Calculated properties

Task: estimate the harmonic transition-state theory on rev-vdW-DF2 result for the reaction CNH* → NH* + C* on Al/Cu-terminated η2-CuAl(001) (axes b < c < a) (remark: this method missed its lab check on barriers; the surface itself rearranges).
Answer: log10 of the forward rate constant in s⁻¹ at 200 °C 1.0, log10 of the forward rate constant in s⁻¹ at 300 °C 3.1, log10 of the forward rate constant in s⁻¹ at 400 °C 4.6 and log10 of the reverse reaction rate per site in s⁻¹ at unit coverages and 300 °C 0.5

Task: estimate the harmonic transition-state theory on r²SCAN+rVV10//rev-vdW-DF2 result for the reaction Al(N(CH3)2)2(CH3)* → Al(N(CH3)2)(CH3)* + N(CH3)2* on Al-terminated D023-ZrAl3(110) (remark: the same calculation in rev-vdW-DF2 missed its lab check on barriers).
Answer: log10 of the forward rate constant in s⁻¹ at 200 °C 6.9, log10 of the forward rate constant in s⁻¹ at 300 °C 8.0, log10 of the forward rate constant in s⁻¹ at 400 °C 8.8, log10 of the reverse reaction rate per site in s⁻¹ at unit coverages and 300 °C 3.4 and common logarithm of the reaction probability per molecule striking the surface from the gas at 300 °C 0.0

Task: estimate the harmonic transition-state theory on r²SCAN+rVV10//rev-vdW-DF2 result for the reaction SiHCl3* → SiHCl2* + Cl* on Ni/Si-terminated NiSi(111) precovered with 1.3 iPr-amd per nm² (1.54 nm² cell, iPr-amd: N,N'-diisopropylacetamidinate) (remark: the same calculation in rev-vdW-DF2 missed its lab check on clean surfaces' barriers; a lower path, on which other bonds change too, may exist).
Answer: log10 of the forward rate constant in s⁻¹ at 200 °C -1.1, log10 of the forward rate constant in s⁻¹ at 300 °C 1.3, log10 of the forward rate constant in s⁻¹ at 400 °C 3.0, log10 of the reverse reaction rate per site in s⁻¹ at unit coverages and 300 °C -11.4 and base-10 logarithm of the reaction probability per incident gas molecule at 300 °C, if not blocked by the layer -10.6

Task: estimate the harmonic transition-state theory on r²SCAN+rVV10//rev-vdW-DF2 result for the reaction AlCpI* → Al(Cp)* + I* on Al/Ir-terminated IrAl(110) (remark: the same calculation in rev-vdW-DF2 missed its lab check on barriers; an adsorbate's ring lies on the surface, and has nearly left its metal; the saddle has no imaginary mode on a rigid slab; close to its periodic image, so may depend on the cell's size).
Answer: log10 of the forward rate constant in s⁻¹ at 200 °C 5.2, log10 of the forward rate constant in s⁻¹ at 300 °C 6.4 and log10 of the forward rate constant in s⁻¹ at 400 °C 7.3

Task: estimate the harmonic transition-state theory on optB88-vdW//rev-vdW-DF2 result for the bond-breaking step Si(CH3)2(CHCH2)* → Si(CH3)2* + CH2CH* on the Al/Cu-terminated (101) slab of θ-CuAl2 (remark: the same calculation in rev-vdW-DF2 missed its lab check on barriers).
Answer: log10 of the forward rate constant in s⁻¹ at 200 °C 8.0, log10 of the forward rate constant in s⁻¹ at 300 °C 9.0, log10 of the forward rate constant in s⁻¹ at 400 °C 9.7 and log10 of the reverse reaction rate per site in s⁻¹ at unit coverages and 300 °C 9.4

Q: What does harmonic transition-state theory on rev-vdW-DF2 give for the splitting of H2* into 2 H* on CoSi(100) terminated by both Co and Si, with Cl precoverage of 8.5 per nm² (in-plane cell area 1.17 nm²) (remark: this method missed its lab check on clean surfaces' barriers; the surface itself rearranges)?
A: The log10 of the forward rate constant in s⁻¹ at 200 °C is 11.4, the log10 of the forward rate constant in s⁻¹ at 300 °C is 11.7, the log10 of the forward rate constant in s⁻¹ at 400 °C is 11.9 and the log10 of the reverse reaction rate per site in s⁻¹ at unit coverages and 300 °C is 10.8.

Q: What does harmonic transition-state theory on RPBE//rev-vdW-DF2 give for CH3OH* → CH2OH* + H* on Ir(111) precovered with 9.7 O/nm² (in-plane cell area 1.03 nm²) (remark: the layer rearranges into a higher form than its reference, and a lower one may exist; the barrier may be too high, as the path starts above the reactants' lowest state; the search may have missed a lower arrangement of the layer; the reactant is unbound in this method, so this means little)?
A: The log10 of the forward rate constant in s⁻¹ at 200 °C is -0.1, the log10 of the forward rate constant in s⁻¹ at 300 °C is 2.2 and the log10 of the forward rate constant in s⁻¹ at 400 °C is 3.8.

Q: What does harmonic transition-state theory on optB88-vdW//rev-vdW-DF2 give for the bimolecular surface step Ni(tmeda)Cl2* + Al* → Ni(tmeda)Cl* + AlCl* on Ni(111) (tmeda: tetramethylethylenediamine) (remark: the same calculation in rev-vdW-DF2 missed its lab check on barriers; no saddle was found on the path; further bonds break past the saddle)?
A: The 200 °C forward rate constant per site at unit coverages, log10(k/s⁻¹) is 12.5, the 300 °C forward rate constant per site at unit coverages, log10(k/s⁻¹) is 12.7, the 400 °C forward rate constant per site at unit coverages, log10(k/s⁻¹) is 12.9 and the log10 of the reverse reaction rate per site in s⁻¹ at unit coverages and 300 °C is -2.1.

Q: What does harmonic transition-state theory on r²SCAN+rVV10//rev-vdW-DF2 give for the loss of one H atom from adsorbed N2H4 to the Mo(321) surface, leaving NH2NH* and H*, at a N(CH3)2 precoverage of 3.6 per nm² (in-plane cell area 1.11 nm²) (remark: the same calculation in rev-vdW-DF2 missed its lab check on clean surfaces' barriers)?
A: The log10 of the forward rate constant in s⁻¹ at 200 °C is 9.7, the log10 of the forward rate constant in s⁻¹ at 300 °C is 10.2, the log10 of the forward rate constant in s⁻¹ at 400 °C is 10.7 and the log10 of the reverse reaction rate per site in s⁻¹ at unit coverages and 300 °C is -4.7.

Task: estimate the harmonic transition-state theory on r²SCAN+rVV10//rev-vdW-DF2 result for breakdown of Hf(HF)(NH)F₂ already adsorbed on Hf/N-terminated HfN(100) into Hf(NH)F₂* and HF* (remark: the same calculation in rev-vdW-DF2 missed its lab check on barriers; freeing the products takes more than this barrier; no saddle, as the path falls straight to the products; a reactant or product has no intact minimum).
Answer: log10 of the forward rate constant in s⁻¹ at 200 °C 12.0, log10 of the forward rate constant in s⁻¹ at 300 °C 12.2 and log10 of the forward rate constant in s⁻¹ at 400 °C 12.3

Q: What does harmonic transition-state theory on optB88-vdW//rev-vdW-DF2 give for WF6(a) → WF5(a) + F(a) on Si-terminated t-WSi2(112) predosed to a coverage of 6.4 Cl atoms/nm² (in-plane cell area 1.24 nm²) (remark: the same calculation in rev-vdW-DF2 missed its lab check on clean surfaces' barriers; the surface itself rearranges; the layer has a lower arrangement that the search missed; may include a further rebuilding of the surface; may be too fast, as any rise to the separated fragments isn't counted)?
A: The log10 of the forward rate constant in s⁻¹ at 200 °C is 6.3, the log10 of the forward rate constant in s⁻¹ at 300 °C is 7.3 and the log10 of the forward rate constant in s⁻¹ at 400 °C is 8.0.

Q: What does harmonic transition-state theory on rev-vdW-DF2 give for the reaction SiBr3Cl* → SiBr3* + Cl* on Si-terminated ZrSi2(021) (axes c < a < b) (remark: this method missed its lab check on barriers; DFT didn't follow the whole path)?
A: The log10 of the forward rate constant in s⁻¹ at 200 °C is 10.3, the log10 of the forward rate constant in s⁻¹ at 300 °C is 10.7, the log10 of the forward rate constant in s⁻¹ at 400 °C is 10.9, the log10 of the reverse reaction rate per site in s⁻¹ at unit coverages and 300 °C is -4.6 and the common logarithm of the reaction probability per molecule striking the surface from the gas at 300 °C is -2.5.

Task: estimate the harmonic transition-state theory on optB88-vdW//rev-vdW-DF2 result for the reaction Rh(MeCp)(chd)* + O* → Rh(chd)* + cyclo[C(CH3)(O)CHCHCHCH]* on Rh(211) precovered with 7.9 O per nm² (1.78 nm² cell, chd: 1,3-cyclohexadiene) (remark: the same calculation in rev-vdW-DF2 missed its lab check on clean surfaces' barriers; the layer rearranges into a higher form than its reference, and a lower one may exist; an adsorbate's ring lies on the surface, and has nearly left its metal; the barrier may be too high, as the path starts above the reactants' lowest state; the barrier may be too low, as DFT didn't follow the whole path; DFT didn't follow the whole path; may be too fast, as any rise to the separated fragments isn't counted).
Answer: 200 °C forward rate constant per site at unit coverages, log10(k/s⁻¹) -11.5, 300 °C forward rate constant per site at unit coverages, log10(k/s⁻¹) -7.3 and 400 °C forward rate constant per site at unit coverages, log10(k/s⁻¹) -4.4

Q: What does harmonic transition-state theory on r²SCAN+rVV10//rev-vdW-DF2 give for the surface reaction MoO(OH)Cl2* + H* → MoOCl2* + H2O* on an Mo/Si-terminated tetragonal MoSi2(110) slab (remark: the same calculation in rev-vdW-DF2 missed its lab check on barriers; the saddle is only one stage's, and another may be higher; DFT didn't follow the whole path)?
A: The 200 °C forward rate constant per site at unit coverages, log10(k/s⁻¹) is -2.2, the 300 °C forward rate constant per site at unit coverages, log10(k/s⁻¹) is 0.4, the 400 °C forward rate constant per site at unit coverages, log10(k/s⁻¹) is 2.2 and the log10 of the reverse reaction rate per site in s⁻¹ at unit coverages and 300 °C is 4.3.

Q: What does harmonic transition-state theory on RPBE//rev-vdW-DF2 give for the reaction Hf(cyclo[C(CH2)CHCHCHCH])(CH3O)(MeCp)(CH3)* → Hf(CH3O)(MeCp)(CH3)* + cyclo[C(CH2)CHCHCHCH]* on Si-terminated HfSi(210) (axes b < c < a) (remark: an adsorbate's ring lies on the surface, and has nearly left its metal)?
A: The log10 of the forward rate constant in s⁻¹ at 200 °C is 6.4, the log10 of the forward rate constant in s⁻¹ at 300 °C is 7.4 and the log10 of the forward rate constant in s⁻¹ at 400 °C is 8.2.

Task: estimate the harmonic transition-state theory on optB88-vdW//rev-vdW-DF2 result for the reaction Co(EtCp)2* → Co(EtCp)* + (EtCp)* on Si-terminated CoSi2(111) precovered with 8.1 H per nm² (in-plane cell area 1.49 nm²) (remark: the same calculation in rev-vdW-DF2 missed its lab check on clean surfaces' barriers; the layer has a lower arrangement that the search missed; the saddle is mainly another motion than the bond's breaking; may be too fast, as any rise to the separated fragments isn't counted).
Answer: log10 of the forward rate constant in s⁻¹ at 200 °C -0.7, log10 of the forward rate constant in s⁻¹ at 300 °C 1.9 and log10 of the forward rate constant in s⁻¹ at 400 °C 3.7

Task: estimate the harmonic transition-state theory on RPBE//rev-vdW-DF2 result for the reaction Ti(C6H6)2* → Ti(cyclo[CCHCHCHCHCH])(C6H6)* + H* on Si-terminated C54-TiSi2(111) precovered with 13.2 H per nm² (1.82 nm² cell) (remark: the surface itself rearranges; the layer rearranges into a lower form than its reference; the layer has a lower arrangement that the search missed; counts from the reactant's rearranged layer; the search may have missed a lower arrangement of the layer; may include a further rebuilding of the surface; may be too fast, as any rise to the separated fragments isn't counted; the reactant is unbound in this method, so this means little).
Answer: log10 of the forward rate constant in s⁻¹ at 200 °C -0.2, log10 of the forward rate constant in s⁻¹ at 300 °C 2.0 and log10 of the forward rate constant in s⁻¹ at 400 °C 3.5

Task: estimate the harmonic transition-state theory on RPBE//rev-vdW-DF2 result for the step in which adsorbed Al(C2H5)2 and adsorbed RuCl2(CO)3 react to give adsorbed Al(C2H5)2Cl and adsorbed RuCl(CO)3 on Al/Ru-terminated RuAl(110) (remark: a much lower path may exist; only an estimate, as no saddle converged).
Answer: 200 °C forward rate constant per site at unit coverages, log10(k/s⁻¹) -1.8, 300 °C forward rate constant per site at unit coverages, log10(k/s⁻¹) 0.7, 400 °C forward rate constant per site at unit coverages, log10(k/s⁻¹) 2.5 and log10 of the reverse reaction rate per site in s⁻¹ at unit coverages and 300 °C -1.9

Q: What does harmonic transition-state theory on optB88-vdW//rev-vdW-DF2 give for the reaction Rh(CH2CHCH2)(CO)2* → Rh(CH2CCH2)(CO)2* + H* on Si-terminated MnP-type RhSi(011) (axes b < a < c) precovered with 12.6 Si per nm² (1.58 nm² cell) (remark: the same calculation in rev-vdW-DF2 missed its lab check on clean surfaces' barriers; an adsorbed state may be short-lived; the barrier may be too high, as the path starts above the reactants' lowest state; the search may have missed a lower arrangement of the layer; may be too fast, as any rise to the separated fragments isn't counted)?
A: The log10 of the forward rate constant in s⁻¹ at 200 °C is -5.9, the log10 of the forward rate constant in s⁻¹ at 300 °C is -2.5 and the log10 of the forward rate constant in s⁻¹ at 400 °C is -0.2.

Task: estimate the harmonic transition-state theory on rev-vdW-DF2 result for the reaction Co(CH3CH(CH2)CH3)(tmeda)Cl* → Co(tmeda)Cl* + CH3CH(CH2)CH3* on Al/Co-terminated CoAl(110) (tmeda: tetramethylethylenediamine) (remark: this method missed its lab check on barriers; a bond is so stretched that an adsorbate may be little more than its pieces; no saddle was found on the path; further bonds break past the saddle).
Answer: log10 of the forward rate constant in s⁻¹ at 200 °C 12.4, log10 of the forward rate constant in s⁻¹ at 300 °C 12.5 and log10 of the forward rate constant in s⁻¹ at 400 °C 12.7

Task: estimate the harmonic transition-state theory on r²SCAN+rVV10//rev-vdW-DF2 result for the surface reaction SiIN(CH3)2_ads → N(CH3)2_ads + SiI_ads at the Si/Ti-terminated (0001) surface of Ti5Si3 (remark: the same calculation in rev-vdW-DF2 missed its lab check on barriers; run without spin, with rev-vdW-DF2's change with spin added; the program warned about an electronic state).
Answer: log10 of the forward rate constant in s⁻¹ at 200 °C 0.6, log10 of the forward rate constant in s⁻¹ at 300 °C 2.9, log10 of the forward rate constant in s⁻¹ at 400 °C 4.6 and log10 of the reverse reaction rate per site in s⁻¹ at unit coverages and 300 °C 3.3

Q: What does harmonic transition-state theory on RPBE//rev-vdW-DF2 give for the reaction AlH3(N(CH3)3)* → AlH2(N(CH3)3)* + H* on Al-terminated γ-TiAl(110) precovered with 17.5 Al per nm² (in-plane cell area 1.37 nm²) (remark: may be too fast, as any rise to the separated fragments isn't counted)?
A: The log10 of the forward rate constant in s⁻¹ at 200 °C is 10.5, the log10 of the forward rate constant in s⁻¹ at 300 °C is 11.1, the log10 of the forward rate constant in s⁻¹ at 400 °C is 11.4 and the common logarithm of the reaction probability per molecule striking the surface from the gas at 300 °C is -2.4.

Q: What does harmonic transition-state theory on r²SCAN+rVV10//rev-vdW-DF2 give for the dissociation of adsorbed CH3CH2I into adsorbed CH2CH2I and H on Co(0001) (remark: the same calculation in rev-vdW-DF2 missed its lab check on barriers; the path may rise further; only an estimate, as no saddle converged; a reactant or product has no intact minimum; further bonds break past the saddle)?
A: The log10 of the forward rate constant in s⁻¹ at 200 °C is 9.5, the log10 of the forward rate constant in s⁻¹ at 300 °C is 9.9, the log10 of the forward rate constant in s⁻¹ at 400 °C is 10.3 and the common logarithm of the reaction probability per molecule striking the surface from the gas at 300 °C is 0.0.

Q: What does harmonic transition-state theory on r²SCAN+rVV10//rev-vdW-DF2 give for the ε-TaN(10-11) surface reaction TaNI3(ad) + H(ad) → TaNI2(ad) + HI(ad) (N termination) (remark: the same calculation in rev-vdW-DF2 missed its lab check on barriers; the barrier may be too low, as DFT didn't follow the whole path; the saddle is mainly another motion than the bond's breaking)?
A: The 200 °C forward rate constant per site at unit coverages, log10(k/s⁻¹) is -16.8, the 300 °C forward rate constant per site at unit coverages, log10(k/s⁻¹) is -11.4 and the 400 °C forward rate constant per site at unit coverages, log10(k/s⁻¹) is -7.6.